Simulation summary

compound, space group, system, functional, remark, result
CePt2Zn3, P6/mmm, -3% biaxial strain in the (0001) plane, TASK, -, calculated band-gap energy 0.00 eV
PbZrSe3, Pnma, -, PET-OMAD-S (machine-learned potential), -, cell volume per atom 26.3 Å3/atom
Hf₄S₇Se₃Sn, "P3m1, No. 156", -, HSE06+D3(BJ), -, calculated band-gap energy 1.22 eV
cubic pyrochlore calcium pyrotantalate, -, -, DFT-PBEsol, -, formation energy -3.13 eV/atom
Mn2ReAl5, Amm2, -, DFT-PBEsol, -, magnetic moment per atom 0.60 μB/atom
Ba₂GeS₂Se₂, "P2₁/m, No. 11", in the unit cell of Ba₂SiSe₂S₂, vdW-DF-cx, -, conduction-band effective mass 0.57 m0
Au₃In₂Ni₂Pd₂, "P1̄, No. 2", "P1̄ chemical order, 43% hetero-pairs", DFT-r2SCAN, -, formation energy -0.21 eV/atom
Se₂SrTe, "P4mm, No. 99", -, HSEsol, "doubtful: the k-mesh, or the interpolation on it, may be too coarse", DOS within ~0.2 eV of EF 0.084 states/eV per atom
Mo₈NbW₂, "C2/m, No. 12", (010) plane strained biaxially by -2.4%, HSE03, -, cell volume per atom 15.2 Å3/atom
ordered Al₀.₅Ga₀.₅N, "P3m1, No. 156", uniaxial strain ε = +2.4% along [0001], AM05, -, cell volume per atom 11.2 Å3/atom
Nb3TaCo4, P4/mmm, -, WC, doubtful, electron spin polarization in an energy window around EF 10.66 %
GeO₆Si₂, "C222, No. 21", -, HSE06@PBE, -, calculated band-gap energy 6.66 eV
Cs4Ge2Cl4IBr3, Amm2, -, DD-RSH-CAM, "doubtful: the k-mesh, or the interpolation on it, may be too coarse", strong optical absorption onset E_onset at 10 μm⁻¹ 3.193 eV; reflectance R at λ = 589 nm 11.48 %; refractive index at 589 nm 2.025; extinction coefficient at 589 nm 0.000
CuS2O7, P-1, on the lattice of CdS2O7, DFT-PBEsol, doubtful, magnetic moment per atom 0.10 μB/atom
Co3CuAl4, P4/mmm, +1.2% uniaxial strain along [100], DFT-r2SCAN, -, unit-cell parameter c 11.63 Å; density 6.186 g/cc; mean distance to the closest neighbouring atom 2.462 Å; minimum first-shell distance around Cu 2.553 Å; longest Cu bond length in the first coordination shell 2.980 Å; mean ε_trans -0.353 %
carbon bisulfide, "P4₂/mnm, No. 136", under an applied pressure of 1.5 GPa, MS2, -, conduction-band effective mass 0.95 m0